CsAu2In5 (Immm), (103) surface | the study of adsorption in BEEF-vdW (on RPBE's structures) | spread of the adsorption energy of COOH over BEEF-vdW's ensemble: 0.22 eV | spread of the adsorption energy of COOH less that of HCOO over BEEF-vdW's ensemble: 0.21 eV | spread of the adsorption energy of HCOO over BEEF-vdW's ensemble: 0.32 eV